{"formula": "bare Ru(0001)", "case": "reaction Ru(EtCp)(NC4H4) → C11H12NRu* + H* (by C-H scission; Ru(EtCp)(NC4H4) = (ethylcyclopentadienyl)(pyrrolyl)ruthenium) at a full inhibitor layer of butanethiol (bound by BuSH → C4H9S* + ½ H2; 5.7 per nm²), 1.57 nm² cell, gas at 10 Pa", "xc": "transition-state theory on r²SCAN+rVV10", "remark": "not checked against measurements; from a constrained structure, not a true saddle; the final products' energy is unknown; the inhibitors move aside, over an unknown barrier; with estimated vibrations", "log10 of the net rate per site in s⁻¹, ignoring competing reactions (150 °C)": -57.0, "log10 of the net rate per site in s⁻¹, ignoring competing reactions (250 °C)": -46.4, "log10 of the net rate per site in s⁻¹, ignoring competing reactions (350 °C)": -39.2}
{"formula": "Mo (110), bare", "case": "reaction Mo(PhEt)2 → Mo(PhEt)* + PhEt* (Mo(PhEt)2 = bis(ethylbenzene)molybdenum) at a full inhibitor layer of bis(dimethylamino)dimethylsilane (bound by SiMe2(NMe2)2 → SiC6H17N2* + ½ H2; 2.0 per nm²), supercell area of 1.54 nm²", "xc": "rev-vdW-DF2//r²SCAN+rVV10", "remark": "not checked against measurements; a structure isn't fully relaxed; the inhibitors move aside, over an unknown barrier", "reaction energy (from the separated reactants to the adsorbed products) [eV]": -0.71}
{"formula": "gas-phase dissociative electron attachment e⁻ + MoCp(OMe)2 → MoCp(OMe) + OCH3⁻", "xc": "r²SCAN-D4//ωB97X-D3(BJ)", "remark": "not checked against measurements", "thermochemical threshold energy at 0 K [eV]": 1.80}
{"formula": "rock salt AlN with Ga on 83.3% of the cation sites", "case": "stress-free, one quasi-random Ga40Al8N48 cell", "xc": "DFT-LDA", "lattice constant a [Å]": 4.156}